DFT results

Q: What does rev-vdW-DF2 give for the elementary step SiH2I2* → SiHI2* + H* on RuSi(110) (CsCl structure, Ru/Si termination) precovered with 5.1 I nm⁻² (simulation cell of 0.97 nm² in the surface plane) (remark: this method missed its lab check on clean surfaces' barriers; the layer rearranges into a higher form than its reference, and a lower one may exist)?
A: The reverse activation energy relative to the separately adsorbed products is 0.59 eV.

Q: What does RPBE//rev-vdW-DF2 give for the reaction Al(CH3)2Cl* → Al(CH3)2* + Cl* on Al/Ni-terminated NiAl(110) precovered with 22.4 Ni per nm² (0.94 nm² cell) (remark: an adsorbed state may be short-lived; the surface itself rearranges; the layer rearranges into a lower form than its reference; the layer rearranges into a higher form than its reference, and a lower one may exist)?
A: The reverse activation energy relative to the separately adsorbed products is 0.56 eV.

Q: What does RPBE//rev-vdW-DF2 give for the reaction Si2H6* → 2 SiH3* on Si-terminated tetragonal MoSi2(112) precovered with 1.8 C6H6 per nm² (1.65 nm² cell) (remark: an adsorbed state may be short-lived)?
A: The reverse activation energy relative to the separately adsorbed products is 1.98 eV.

Q: What does optB88-vdW//rev-vdW-DF2 give for the dissociation of adsorbed CH3OH into adsorbed CH2OH and H on C2H5-precovered Ru(10-15) (5.9 C2H5 per nm²) (simulation cell of 1.35 nm² in the surface plane) (remark: the same calculation in rev-vdW-DF2 missed its lab check on clean surfaces' barriers; the layer rearranges into a higher form than its reference, and a lower one may exist; the layer rearranges into a lower form than its reference; the layer has a lower arrangement that the search missed; the barrier may be too high, as the path starts above the reactants' lowest state; the search may have missed a lower arrangement of the layer)?
A: The reverse activation energy relative to the separately adsorbed products is 1.04 eV.

Task: estimate the rev-vdW-DF2 result for the elementary step HCOOH* → COOH* + H* on Cl-covered Rh(211) with 5.6 preadsorbed Cl atoms per nm² (simulation cell of 1.07 nm² in the surface plane) (remark: this method missed its lab check on clean surfaces' barriers; the layer rearranges into a higher form than its reference, and a lower one may exist; the barrier may be too high, as the path starts above the reactants' lowest state).
Answer: reverse activation energy relative to the separately adsorbed products 0.69 eV

Task: estimate the rev-vdW-DF2 result for the reaction Si3H8* → SiH3SiH2* + SiH3* on Si-terminated PtSi(011) (axes b < a < c) precovered with 15.8 Si per nm² (1.58 nm² cell) (remark: this method missed its lab check on clean surfaces' barriers; the surface itself rearranges; the layer rearranges into a lower form than its reference; the search may have missed a lower arrangement of the layer).
Answer: reverse activation energy relative to the separately adsorbed products 2.47 eV

Task: estimate the r2SCAN+rVV10//rev-vdW-DF2 result for the reaction HI* → H* + I* on Si-terminated MnP-type RhSi(011) (axes b < a < c) precovered with 8.8 I per nm² (1.58 nm² cell) (remark: the same calculation in rev-vdW-DF2 missed its lab check on clean surfaces' barriers; the layer rearranges into a higher form than its reference, and a lower one may exist; the barrier may be too high, as the path starts above the reactants' lowest state; the barrier may be too low, as DFT didn't follow the whole path).
Answer: reverse activation energy relative to the separately adsorbed products 1.00 eV

Task: estimate the optB88-vdW//rev-vdW-DF2 result for SiH2I2* → SiHI2* + H* on Ni/Si-terminated NiSi(111) with 8.6 preadsorbed CO per nm² (simulation cell of 1.16 nm² in the surface plane) (remark: the same calculation in rev-vdW-DF2 missed its lab check on clean surfaces' barriers; the surface itself rearranges; the layer rearranges into a higher form than its reference, and a lower one may exist; the barrier may be too low, as DFT didn't follow the whole path).
Answer: reverse activation energy relative to the separately adsorbed products 1.64 eV and transition-state energy referenced to the vapor-phase reactant 1.42 eV

Task: estimate the RPBE//rev-vdW-DF2 result for the reaction SiCl4* → SiCl3* + Cl* on Si-terminated Mo3Si(110) precovered with 4.4 Cl per nm² (1.35 nm² cell) (remark: DFT didn't follow the whole path).
Answer: reverse activation energy relative to the separately adsorbed products 1.40 eV

Task: estimate the optB88-vdW//rev-vdW-DF2 result for the reaction NH* + O* → OH* + N* on Si-terminated CoSi2(111) precovered with 5.4 SiCl per nm² (simulation cell of 1.12 nm² in the surface plane) (remark: the same calculation in rev-vdW-DF2 missed its lab check on clean surfaces' barriers; the surface itself rearranges; the products may have a lower form, or attract; only an estimate, as no saddle converged; the top lies below the separated reactants or products).
Answer: reverse activation energy relative to the separately adsorbed products -0.18 eV

Q: What does r2SCAN+rVV10//rev-vdW-DF2 give for CuCl* → Cu* + Cl* on θ-CuAl2(001) (Al-terminated) with 5.5 Cu/nm² preadsorbed (simulation cell of 1.46 nm² in the surface plane) (remark: the same calculation in rev-vdW-DF2 missed its lab check on clean surfaces' barriers; the surface itself rearranges; an adsorbed state may be short-lived; the layer has a lower arrangement that the search missed; the layer rearranges into a lower form than its reference; a lower path, on which other bonds change too, may exist)?
A: The reverse activation energy relative to the separately adsorbed products is 0.52 eV.

Q: What does RPBE//rev-vdW-DF2 give for the elementary step CH3CH2I* → CH2CH2I* + H* on F-covered Mo(110) with 10.7 preadsorbed F atoms per nm² (simulation cell of 1.12 nm² in the surface plane) (remark: the layer rearranges into a higher form than its reference, and a lower one may exist; an adsorbed state may be short-lived; the layer has a lower arrangement that the search missed; the barrier may be too high, as the path starts above the reactants' lowest state)?
A: The reverse activation energy relative to the separately adsorbed products is 1.08 eV.

Task: estimate the r2SCAN+rVV10//rev-vdW-DF2 result for the WCl* to W* + Cl* step over Si-terminated tetragonal WSi2(112) pre-covered by Si at 12.1 per nm² (simulation cell of 1.24 nm² in the surface plane) (remark: the same calculation in rev-vdW-DF2 missed its lab check on clean surfaces' barriers; the surface itself rearranges; the layer rearranges into a higher form than its reference, and a lower one may exist).
Answer: reverse activation energy relative to the separately adsorbed products 0.80 eV

Task: estimate the rev-vdW-DF2 result for Si3H8* → SiH3SiHSiH3* + H* over Si-terminated NiSi2(111) in the presence of 1.7 PF3 per nm² (simulation cell of 1.15 nm² in the surface plane) (remark: this method missed its lab check on clean surfaces' barriers; an adsorbed state may be short-lived).
Answer: reverse activation energy relative to the separately adsorbed products 1.48 eV

Task: estimate the optB88-vdW//rev-vdW-DF2 result for the reaction SiH2I2* → SiHI2* + H* on Si-terminated IrSi(011) (axes b < a < c) precovered with 8.9 Cl per nm² (1.57 nm² cell) (remark: the same calculation in rev-vdW-DF2 missed its lab check on clean surfaces' barriers; only an estimate, as no saddle converged).
Answer: reverse activation energy relative to the separately adsorbed products 1.84 eV and transition-state energy referenced to the vapor-phase reactant 0.51 eV

Task: estimate the rev-vdW-DF2 result for the OH* dissociation step to H* + O* on RhAl(110), Al/Rh termination, 8.9 O per nm² precoverage (simulation cell of 1.01 nm² in the surface plane) (remark: this method missed its lab check on clean surfaces' barriers; the surface itself rearranges; the layer rearranges into a higher form than its reference, and a lower one may exist; the barrier may be too high, as the path starts above the reactants' lowest state; may include a further rebuilding of the surface).
Answer: reverse activation energy relative to the separately adsorbed products 1.07 eV